First-principles data

PbB2S2OF2 (Cm, monoclinic) by rVV10 => highest zone-center phonon frequency of the computed cell 1006 cm^-1
AgTaO3 (silver tantalate) (R-3c, rhombohedral) by r²SCAN => highest zone-center phonon frequency of the computed cell 926.6 cm^-1
La3As2 (C2/m, monoclinic) by MACE-MPA-0 (machine-learned potential) => highest zone-center phonon frequency of the computed cell 162.4 cm^-1
ordered FeSi0.75Ge0.25 (Im-3m, cubic) by HSE => highest zone-center phonon frequency of the computed cell 394.6 cm^-1, enthalpy of mixing ΔH_mix from the Pm-3m end members FeSi and FeGe 33.13 meV per atom